* Fe2NiZnC (P4/mmm): HSE (remark: doubtful: the run may have ended in a false, metastable or unconverged electronic or spin state) enthalpy of mixing ΔH_mix from the Pm-3m end members Fe3ZnC and Ni3ZnC -49.58 meV atom⁻¹
* Fe3Ni3Zn2C2 (Fmmm): HSE (remark: doubtful: the run may have ended in a false, metastable or unconverged electronic or spin state) enthalpy of mixing ΔH_mix from the Pm-3m end members Fe3ZnC and Ni3ZnC -54.28 meV atom⁻¹